Calculated properties

We ran the study of a defect (r2SCAN, against HSE06's band edges, with one trapped carrier's self-interaction removed) on sodium at the zinc position (Na_Zn) in ZnBe₃Se₄ (#215) and found that its ΔE_f of the defect at midgap under optimal growth conditions for its formation is 0.84 eV. We ran the study of a defect (r2SCAN, against HSE06's band edges) on interstitial Na in La3GaO6 (Cmc21) and found that its ΔE_f of the defect at midgap under optimal growth conditions for its formation is 0.76 eV and its interstitial E_f at E_F = E_g/2 (elemental chemical potential) is 0.23 eV. We ran the study of a defect (r2SCAN+rVV10, against HSE06's band edges) on carbon at the selenium position (C_Se) in 2H-WSe₂ and found that its ΔE_f of the defect at midgap under optimal growth conditions for its formation is 2.45 eV. When copper at the zinc position (Cu_Zn) in ordered Mg₀.₂₅Zn₀.₇₅S (#215) is calculated with the study of a defect (r2SCAN, against HSE06's band edges), the ΔE_f of the defect at midgap under optimal growth conditions for its formation is 0.23 eV. We ran the study of a defect (r2SCAN+rVV10, against HSE06's band edges) on Sn on Te's site in CdBe4Te5 (I-4m2) and found that its ΔE_f of the defect at midgap under optimal growth conditions for its formation is 1.01 eV. We ran the study of a defect (r2SCAN+rVV10, against HSE06's band edges) on aluminum at the silicon position (Al_Si) in Ag₂HgSiTe₂Se₂ (#5) and found that its ΔE_f of the defect at midgap under optimal growth conditions for its formation is 0.29 eV. When vanadium at the indium position in ordered In₀.₂₅Al₀.₇₅As (#215) is calculated with the study of a defect (r2SCAN, against HSE06's band edges), the ΔE_f of the defect at midgap under optimal growth conditions for its formation is 1.27 eV. We ran the study of a defect (r2SCAN, against HSE06's band edges) on the arsenic interstitial (Asᵢ) in γ-TaON and found that its ΔE_f of the defect at midgap under optimal growth conditions for its formation is 1.05 eV and its interstitial E_f at E_F = E_g/2 (elemental chemical potential) is 1.05 eV. We ran the study of a defect (r2SCAN, against HSE06's band edges) on the bromine interstitial (Brᵢ) in B₄C (#8) and found that its ΔE_f of the defect at midgap under optimal growth conditions for its formation is 11.77 eV and its interstitial E_f at E_F = E_g/2 (elemental chemical potential) is 10.69 eV. We ran the study of a defect (r2SCAN, against HSE06's band edges) on the cobalt interstitial (Coᵢ) in α-Bi₂Mo₃O₁₂ and found that its ΔE_f of the defect at midgap under optimal growth conditions for its formation is 0.03 eV and its interstitial E_f at E_F = E_g/2 (elemental chemical potential) is -1.07 eV. We ran the study of a defect (r2SCAN+rVV10, against HSE06's band edges, with one trapped carrier's self-interaction removed) on phosphorus at the tellurium position (P_Te) in ordered Cd₀.₈Zn₀.₂Te (#160) and found that its ΔE_f of the defect at midgap under optimal growth conditions for its formation is 0.66 eV. When the copper interstitial (Cuᵢ) in BiInTe₃ (#11) is calculated with the study of a defect (r2SCAN+rVV10, against HSE06's band edges), the ΔE_f of the defect at midgap under optimal growth conditions for its formation is 0.62 eV and the interstitial E_f at E_F = E_g/2 (elemental chemical potential) is 0.36 eV. We ran the study of a defect (r2SCAN, against HSE06's band edges) on the nickel interstitial (Niᵢ) in K₂Zn₂O₃ (#14) and found that its ΔE_f of the defect at midgap under optimal growth conditions for its formation is 2.35 eV and its interstitial E_f at E_F = E_g/2 (elemental chemical potential) is 2.35 eV. When Co on Si's site in SiTeS (P21/c) is calculated with the study of a defect (r2SCAN+rVV10, against HSE06's band edges), the ΔE_f of the defect at midgap under optimal growth conditions for its formation is 2.08 eV. When germanium at the sulfur position (Ge_S) in zinc-blende BeS (#216) is calculated with the study of a defect (r2SCAN, against HSE06's band edges), the ΔE_f of the defect at midgap under optimal growth conditions for its formation is 3.70 eV. When interstitial Li in Ag2MgGeSe4 (I-4) is calculated with the study of a defect (r2SCAN+rVV10, against HSE06's band edges), the ΔE_f of the defect at midgap under optimal growth conditions for its formation is 0.69 eV and the interstitial E_f at E_F = E_g/2 (elemental chemical potential) is -1.52 eV. When the iron interstitial (Feᵢ) in CuAu-ordered In₀.₅Ga₀.₅Sb (#115) is calculated with the study of a defect (r2SCAN+rVV10, against HSE06's band edges), the ΔE_f of the defect at midgap under optimal growth conditions for its formation is 2.12 eV and the interstitial E_f at E_F = E_g/2 (elemental chemical potential) is 2.08 eV. When antimony at the tellurium position (Sb_Te) in TaTeCl₉ (#15) is calculated with the study of a defect (r2SCAN+rVV10, against HSE06's band edges, with one trapped carrier's self-interaction removed), the ΔE_f of the defect at midgap under optimal growth conditions for its formation is 0.74 eV. We ran the study of a defect (r2SCAN, against HSE06's band edges) on interstitial Co in La3BiO6 (R-3) and found that its ΔE_f of the defect at midgap under optimal growth conditions for its formation is 2.62 eV and its interstitial E_f at E_F = E_g/2 (elemental chemical potential) is 2.53 eV. We ran the study of a defect (r2SCAN, against HSE06's band edges) on interstitial Co in AgCuCdGeSe4 (I-4) and found that its ΔE_f of the defect at midgap under optimal growth conditions for its formation is 1.74 eV and its interstitial E_f at E_F = E_g/2 (elemental chemical potential) is 1.18 eV. We ran the study of a defect (r2SCAN, against HSE06's band edges) on Li on Cd's site in Cd4ZnS5 (R3m) and found that its ΔE_f of the defect at midgap under optimal growth conditions for its formation is 0.29 eV. We ran the study of a defect (r2SCAN, against HSE06's band edges) on the bromine interstitial (Brᵢ) in LaBiO₄ (#15) and found that its ΔE_f of the defect at midgap under optimal growth conditions for its formation is 3.01 eV and its interstitial E_f at E_F = E_g/2 (elemental chemical potential) is 1.93 eV. We ran the study of a defect (r2SCAN, against HSE06's band edges) on a native mercury interstitial (Hgᵢ) in ordered Hg₀.₂₅Zn₀.₇₅Se (#215) and found that its ΔE_f of the defect at midgap under optimal growth conditions for its formation is 1.88 eV and its interstitial E_f at E_F = E_g/2 (elemental chemical potential) is 1.88 eV. When aluminum at the arsenic position (Al_As) in uzonite (As₄S₅) is calculated with the study of a defect (r2SCAN+rVV10, against HSE06's band edges), the ΔE_f of the defect at midgap under optimal growth conditions for its formation is 1.34 eV.